r²SCAN gives V4GaGeC2 (#187) a density of states within about 0.2 eV of the Fermi energy of 0.503 states/eV per atom.
HSE06 predicts that LaAuGa2Al4 (#123) has a formation energy of -0.54 eV per atom.
MS2 predicts that K2Cu2Si3C (#107) has a m_e* of 0.45 m0.
GGA-PBEsol gives a (100) slab of MgHf2Ni2 (#127) (d_slab = 7.2 Å) a density of states within about 0.2 eV of the Fermi energy of 0.805 states/eV per atom.